Pb4CdTe5 [C2/m, no. 12] (6 GPa) was studied in TASK, where its computed E_gap equals 0.69 eV.
NiZn13 [C2/m, no. 12] was studied in TASK, where its electronic DOS in a window of about ±0.4 eV centered on the Fermi energy equals 0.201 states/eV per atom.
Within RPA@r²SCAN, VRuCoPd [Pmmm, no. 47] is found to have a ΔEf of -0.10 eV/atom.
Cu2Te [Cmcm, no. 63] ((010) plane strained biaxially by -2%) was studied in r²SCAN+D3(BJ), where its length of lattice vector a equals 3.991 angstrom, its unit-cell edge length b equals 14.51 angstrom, its unit-cell parameter c equals 3.882 angstrom, its density equals 7.524 g cm⁻³, its avg. NN distance rNN equals 2.502 angstrom and its minimum first-shell coordination distance d_min of Te equals 2.542 angstrom. In experiments on unstrained Cu2Te (hexagonal, P6/mmm), the density is 7.27 g/cm³.